First-principles data

formula & space group & case & method & remark & result \\
\hline
P42/mnm FeF2(001) on F-43m CdTe(100) & - & - & r2SCAN+rVV10 & - & work of separation 0.684 J/m²; shortest distance across 2.37 Å; interface dipole -0.0575 eV \\
I4/mcm AgAuF4(112) on Fd-3m Ge(111) & - & - & r2SCAN+rVV10 with HSE06 band edges & - & valence offset (film less substrate) -1.82 eV; conduction offset (film less substrate) -0.192 eV \\
perovskite yttrium scandate (100)/cubic aluminum phosphide (110) & - & - & r2SCAN+rVV10 & - & work of separation 1.99 J/m²; shortest distance across 1.79 Å; interface dipole -1.28 eV \\
N5TaY4 & #79 & - & DFT (r2SCAN) & - & magnetic moment 0.0 μB per atom \\
cubic yttrium monoselenide (100)/tetragonal diiron boride (101), lattice match 2 & - & - & r2SCAN+rVV10 & - & work of separation 2.02 J/m²; shortest distance across 2.53 Å; contact potential -1.52 eV \\
FeSc2Si2 & #12 & partner: Mg(0001), face: (0 1 0) & DFT (r2SCAN) & - & work of adhesion to Mg(0001) by r2SCAN 1.70 J/m²; wetting ratio with Mg(0001) by r2SCAN 1.391; energy of the interface with Mg(0001) by r2SCAN 0.87 J/m² \\
monoclinic niobium diarsenide (001)/rhombohedral zinc hexafluorostannate (01-12) & - & - & r2SCAN+rVV10 with HSE06 band edges & this method failed a lab check: a barrier's change between two metals on one substrate & electron barrier 0.387 eV; hole barrier 5.94 eV \\
fcc silver(100)/cubic calcium sulfide (100) & - & - & r2SCAN+rVV10 & this method failed a lab check: work of separation & work of separation 0.775 J/m² \\